r2SCAN+rVV10 predicts that HF-covered fluorinated anatase TiO2(001) (4.7 terminal F and 6.2 adsorbed HF per nm²) (1.28 nm² cell) (remark: a rebuilt layer, which a real surface needn't reach; from a provisional projection) has a back-bond strength as mean ICOHP before modification, O–Ti bonds that stay intact at surface O bonding to 1 added H of -4.05 eV and a ⟨ICOHP⟩ of intact O–Ti backbonds, after modification, surface O with 1 added H of -2.48 eV.